DFT results

With r²SCAN, we obtain for an O atom (bonded to 2 In, 1 Ga and 1 Zn at 1.85 to 2.38 Å) in InGaZnO4 in a low-density amorphous state at 5.24 g/cm³ (defect-free, quenched sample 5) (remark: such values missed their lab check; a learned potential made the glass) a ¹⁷O NMR quadrupolar coupling parameter C_Q of 4.12 MHz and an asymmetry parameter of the nuclear quadrupole interaction of 0.44.